Calculations on the NbOI2-type TiOF2 monolayer (relaxed from a polar initial structure) with HSE06 on r2SCAN+rVV10 geometries (remark: not checked against measurements; the polar form is unstable; another form is lower than the polar one) yield a 2D in-plane polarisation of 235 pC/m and an effective charge per metal atom averaged over the polar displacement of 9.1 e.